Computed values

r²SCAN run on hexagonal Ru (elemental ruthenium) (P6_3/mmc, no. 194), cleavage along a (0001) plane doped with Os at Ru sites, 3.95 Os per nm² or 1 per 4 primitive cells of the plane, neutral cell, cut between atomic planes 2.13 Å apart finished: cleavage stress σ at an opening of 0.25 Å (unrelaxed) = 34.0 GPa, cleavage stress σ at an opening of 0.45 Å (unrelaxed) = 40.2 GPa, cleavage stress σ at an opening of 0.51 Å (unrelaxed) = 40.5 GPa, cleavage stress σ at an opening of 0.65 Å (unrelaxed) = 39.5 GPa, cleavage stress σ at an opening of 0.9 Å (unrelaxed) = 34.8 GPa, cleavage stress σ at an opening of 1.4 Å (unrelaxed) = 21.9 GPa
r²SCAN run on cubic LiF (lithium fluoride) (Fm-3m, no. 225), cleavage along the (210) plane, cut between atomic planes 0.89 Å apart, with Li and F outermost on both sides finished: cleavage stress σ at an opening of 1.05 Å (unrelaxed) = 8.51 GPa, cleavage stress σ at an opening of 1.4 Å (unrelaxed) = 5.65 GPa, cleavage stress σ at an opening of 1.9 Å (unrelaxed) = 2.83 GPa, cleavage stress σ at an opening of 2.6 Å (unrelaxed) = 1.34 GPa, cleavage stress σ at an opening of 3.6 Å (unrelaxed) = 0.33 GPa
r²SCAN run on C (Fd-3m), cleavage on the (310) plane, a cut that shares one atomic plane's atoms between the two sides (remark: this cut was chosen for its relaxed work, and a flat one may break fewer bonds) finished: cleavage stress σ at an opening of 0.15 Å (unrelaxed) = 95.8 GPa, cleavage stress σ at an opening of 0.3 Å (unrelaxed) = 153.9 GPa, cleavage stress σ at an opening of 0.45 Å (unrelaxed) = 183.2 GPa, cleavage stress σ at an opening of 0.56 Å (unrelaxed) = 190.9 GPa, cleavage stress σ at an opening of 0.6 Å (unrelaxed) = 191.4 GPa, cleavage stress σ at an opening of 0.8 Å (unrelaxed) = 134.6 GPa
r²SCAN run on cubic CaO (burnt lime) (Fm-3m, no. 225), cleavage along the (100) plane, cut between atomic planes 2.40 Å apart, with Ca and O outermost on both sides finished: cleavage stress σ at an opening of 1.4 Å (unrelaxed) = 4.96 GPa, cleavage stress σ at an opening of 1.9 Å (unrelaxed) = 2.46 GPa, cleavage stress σ at an opening of 2.6 Å (unrelaxed) = 0.86 GPa, cleavage stress σ at an opening of 3.6 Å (unrelaxed) = 0.21 GPa
r²SCAN run on cubic Cu (copper) (Fm-3m, no. 225), cleavage along a (100) plane doped with Ni at Cu sites, 3.92 Ni per nm² or 1 per 4 primitive cells of the plane, neutral cell, cut between atomic planes 1.79 Å apart finished: cleavage stress σ at an opening of 2.2 Å (unrelaxed) = 5.03 GPa
r²SCAN run on cubic Ir (iridium) (Fm-3m, no. 225), cleavage fracture along a (111) sheet of N_i defects, 3.91 N per nm² or 1 per 4 primitive cells of the plane, neutral cell, cut between atomic planes 2.22 Å apart finished: cleavage stress σ at an opening of 2.2 Å (unrelaxed) = 2.56 GPa
GGA-PBEsol run on hexagonal Co (cobalt metal) (P6_3/mmc, no. 194), cleavage along a (0001) plane doped with Hf at Co sites, 4.78 Hf per nm² or 1 per 4 primitive cells of the plane, neutral cell, cut between atomic planes 1.98 Å apart finished: cleavage stress σ at an opening of 0.25 Å (unrelaxed) = 25.8 GPa, cleavage stress σ at an opening of 0.45 Å (unrelaxed) = 32.7 GPa, cleavage stress σ at an opening of 0.56 Å (unrelaxed) = 33.5 GPa, cleavage stress σ at an opening of 0.65 Å (unrelaxed) = 33.0 GPa, cleavage stress σ at an opening of 0.9 Å (unrelaxed) = 29.0 GPa, cleavage stress σ at an opening of 1.4 Å (unrelaxed) = 18.4 GPa
r²SCAN run on hexagonal TiSi2 (titanium disilicide) (P6_222, no. 180), cleavage along the (0001) plane, C40 structure, cut between atomic planes 2.19 Å apart, with Ti and Si outermost on both sides finished: cleavage stress σ at an opening of 0.15 Å (unrelaxed) = 18.5 GPa, cleavage stress σ at an opening of 0.3 Å (unrelaxed) = 28.2 GPa, cleavage stress σ at an opening of 0.45 Å (unrelaxed) = 31.7 GPa, cleavage stress σ at an opening of 0.49 Å (unrelaxed) = 31.9 GPa, cleavage stress σ at an opening of 0.6 Å (unrelaxed) = 30.8 GPa, cleavage stress σ at an opening of 0.8 Å (unrelaxed) = 26.3 GPa